We ran MGGAC on Li2BaSnO4 (space group I-42m) (remark: doubtful) and found that its hole mass (harmonic mean over directions) is 1.724 m_e.
When Li4Sr3SnPbN6 (space group Cm) is calculated with r²SCAN (remark: doubtful), the hole mass (harmonic mean over directions) is 0.683 m_e.
When ordered BeZnS0.5Te1.5 (space group Pmm2) is calculated with PBEsol+D3(BJ), the hole mass (harmonic mean over directions) is 0.284 m_e.
We ran GGA-PBEsol on Lu3InC6N12 (space group R3) (remark: doubtful: two programs disagree under PBEsol) and found that its hole mass (harmonic mean over directions) is 2.870 m_e.
When ScLiSe2 (space group R3m) is calculated with r²SCAN, the hole mass (harmonic mean over directions) is 0.411 m_e.
We ran rVV10 on ordered InSBr0.5I0.5 (space group Pmm2) (remark: doubtful) and found that its hole mass (harmonic mean over directions) is 0.593 m_e.
When Hg2SiSeS3 (space group P1) is calculated with r²SCAN, the hole mass (harmonic mean over directions) is 0.753 m_e, the highest zone-centre vibration of the computed cell is 504.6 cm⁻¹ and the energy of mixing from Hg2SiS4 and Hg2SiSe4 in the I-4 structure is 1.562 meV/atom.
When Cu3PSSe3 (space group Cm) is calculated with r²SCAN, the hole mass (harmonic mean over directions) is 0.280 m_e.
We ran GGA-PBEsol on Ag2TiCl6 (space group R-3) (remark: doubtful) and found that its hole mass (harmonic mean over directions) is 1.766 m_e.
We ran r²SCAN on BaAg2SiS4 (space group I-42m) and found that its hole mass (harmonic mean over directions) is 0.530 m_e and its highest zone-centre vibration of the computed cell is 509.9 cm⁻¹.
We ran mBJ on elpasolite cesium silver bismuth chloride and found that its hole mass (harmonic mean over directions) is 0.503 m_e.
When NaAcSbH (space group P-6m2) is calculated with WC, the hole mass (harmonic mean over directions) is 0.743 m_e.
We ran HSE on AgRbK2OI2 (space group I4mm) (remark: doubtful) and found that its hole mass (harmonic mean over directions) is 3.123 m_e.
We ran GGA-PBEsol on Zn3Se2Te (space group P3m1) and found that its hole mass (harmonic mean over directions) is 0.205 m_e, its shear modulus (Hill average) is 26.98 GPa, its Young's modulus (Hill average) is 70.29 GPa, its elastic constant C11 is 101.4 GPa and its elastic constant C12 is 40.65 GPa.
When MgCaZn3Te5 (space group Imm2) is calculated with SG4, the hole mass (harmonic mean over directions) is 0.712 m_e.
We ran rev-vdW-DF2 on InGeSbS (space group P3m1) (remark: doubtful: the gap is so narrow that the bands may be inverted) and found that its hole mass (harmonic mean over directions) is 0.186 m_e.